{"formula": "TiMoN2", "sg": "P-6m2", "case": "under +0.8% of biaxial strain in the (0001) plane", "xc": "PBE", "density of states within about 0.4 eV of the Fermi level [states/eV per atom]": 0.354}
{"formula": "α-quartz SiO₂", "sg": "P3₂21", "case": "(0001) slab, 5.5 Å film", "xc": "MACE-MPA-0 (machine-learned potential)", "surface energy [J/m2]": 2.20, "expt.": "SiO2 (quartz, P3121): mean surface energy 0.78 J/m² (powder)"}
{"formula": "PbNbO₃", "sg": "Pm-3m", "xc": "r2SCAN", "volume [Å³/atom]": 13.4}
{"formula": "Li₂ZnCl₄", "sg": "I4₁/amd", "case": "S-on-Cl substitution, 1 in 16", "xc": "optB88-vdW", "remark": "doubtful", "net spin moment of the cell [μB]": 1, "largest spin moment on one atom [μB]": 0.775}
{"formula": "CsRbTiF6", "sg": "P3m1", "case": "(11-20) surface, 9.1 Å film", "xc": "HSE06", "ionization energy [eV]": 9.53}
{"formula": "InGaS3", "sg": "C2/m", "case": "(001) surface, 7.0 Å film", "xc": "LDA", "remark": "doubtful: it includes the strain energy of another functional's geometry", "surface energy [J/m2]": 0.65}
{"formula": "Na₄HgP₂", "sg": "R-3m", "case": "Ge-on-P substitution, 1 in 8", "xc": "LDA", "remark": "doubtful: the moment doesn't fit the electron count, so bands are partly filled on this k-mesh", "net spin moment of the cell [μB]": 0.687, "largest spin moment on one atom [μB]": 0.140}
{"formula": "Ti₂Ag", "sg": "I4/mmm", "xc": "WC", "density of states within about 0.2 eV of the Fermi level [states/eV per atom]": 0.716, "mean Fermi velocity [10⁵ m/s]": 3.329}